a shorted capacitor of wurtzite Al0.67Sc0.33N (0001) between Ti-ended TiN(111) electrodes, 8 cation planes thick, ordered alloy with zigzag chains of the rarer cation, rock-salt TiN strained to fit the film, single domain, with 1/3 F added for each outermost cation at its top interface by r2SCAN+rVV10 (remark: not checked against measurements; the electrode is strained by up to 5.6%; an interface reacted; a band edge is near the Fermi level in r2SCAN+rVV10, so carriers may spill into the film) => difference between the polarities in the two interfaces' mean electron barrier (polarized up minus down) -0.11 eV